| Compound | Symmetry | Theory | Result |
|---|---|---|---|
| Ni8Co3Mn3O16 | C2/m | r2SCAN+U | mass density 5.97 g/cm^3; decomposition energy (negative if stable) 29 meV atom⁻¹ |
| Ti4Al2Bi | P4/mmm | DFT-r2SCAN | mass density 6.01 g/cm^3; decomposition energy (negative if stable) 24 meV atom⁻¹; E_coh per atom 4.37 eV atom⁻¹; density of states at the Fermi level 0.72 per eV per atom |